DFT results

Ge2SnTe4 in P-1, Bi at the Ge position, 1 in 10
functional: optB86b-vdW
density of states within about 0.4 eV of the Fermi level: 0.403 states/eV per atom

Ir3Si in I4/mcm, Mg at the Ir position (13-fold site), 1 in 24
functional: r2SCAN
density of states within about 0.4 eV of the Fermi level: 0.530 states/eV per atom